{"compound": "periclase (MgO)", "system": "B dopant on a Mg site adjacent to a Ti dopant on a Mg site (B(Mg)–Ti(Mg)), charge 0, spin 3/2, about C1 symmetry, nucleus: Mg with 6 O at 2.02 to 2.12 Å and 1 B at 2.53 Å, 4.26 Å from the atom with the most spin", "method": "DFT-HSE06", "remark": "a state with opposed spins is lower; the ground state is unsure; the isotropic part lacks core polarization", "isotropic hyperfine constant a(²⁵Mg) [MHz]": -1.33, "b(²⁵Mg) = (A∥ − a)/2 [MHz]": -0.07}